Compound & Space group & System & Method & Remark & E$_f$ [eV per atom] \\
\hline
BaPdGa & P2$_1$3 & - & r2SCAN meta-GGA & - & -0.71 \\
V$_5$Pd & Cmmm & - & MACE-MPA-0 (machine-learned potential) & - & -0.09 \\
Zr$_4$SnSiGe$_2$ & Cm & - & DFT (PBEsol) & - & -0.82 \\
Pb$_4$SnS$_5$ & C2/m & - & mBEEF & doubtful: it includes the strain energy of another functional's geometry & -0.50 \\
La$_2$YIn$_3$Te$_6$ & C2/m & - & r2SCAN meta-GGA & - & -1.22 \\
KLi$_2$AgI$_4$ & Aem2 & - & DFT (PBEsol) & - & -1.13 \\
MoPt8 & I4/mmm & - & PET-OMat-S (machine-learned potential) & - & -0.21 \\
HfTi$_2$VSe$_8$ & P2/m & - & r2SCAN+D3(BJ) & - & -1.22 \\
Nb$_2$S$_3$ & C2/m & - & DFT (PBEsol) & - & -1.23 \\
Al$_3$BAs$_4$ & Cm & - & DFT (PBEsol) & - & -0.20 \\
Ti$_3$Pd$_4$In$_2$ & P$\bar{3}$m1 & - & SevenNet-l3i5 (machine-learned potential) & - & -0.56 \\
BaPdBiSb & Cmcm & - & PET-OMat-S (machine-learned potential) & - & -0.71 \\
BiSb$_3$S$_2$Se$_4$ & Pm & - & r2SCAN+D3(BJ) & - & -0.34 \\
MgPtGa$_3$ & I4mm & - & vdW-DF-cx & doubtful: it includes the strain energy of another functional's geometry & -0.41 \\
Hf2ZrSnS8 & Pm & sheet, 1 layer & r2SCAN+rVV10 & doubtful: it includes the strain energy of another functional's geometry & -1.46 \\
TaNi$_2$S$_3$ & P2$_1$/m & two-dimensional crystal, 1-layer slab & PET-OMat-S (machine-learned potential) & doubtful: it includes the strain energy of another functional's geometry & -0.65 \\
Hf$_2$VSnS$_8$ & P2/m & two-dimensional crystal, 1-layer slab & r2SCAN+D3(BJ) & - & -1.23 \\
Ba$_6$Mg$_5$Ag & Cmmm & - & r2SCAN+SOC & doubtful: it includes the strain energy of another functional's geometry & -0.07 \\
CsO$_4$Br & I4$_1$/amd & - & WC & doubtful: it includes the strain energy of another functional's geometry & -0.45 \\
In$_2$Ga$_3$As$_2$Sb$_3$ & Imm2 & - & r2SCAN+D4+SOC & doubtful: it includes the strain energy of another functional's geometry & -0.25 \\
InTaO$_4$ & C2/m & - & r2SCAN meta-GGA & - & -2.60 \\
CsPbI2Cl & Pmn21 & - & TM & doubtful: it includes the strain energy of another functional's geometry & -1.38 \\
HfTiV2O8 & Pm & - & DFT (PBEsol) & - & -2.73 \\
In$_3$LaY$_2$Ga$_3$ & Amm2 & - & PET-OMAD-S (machine-learned potential) & - & -0.56 \\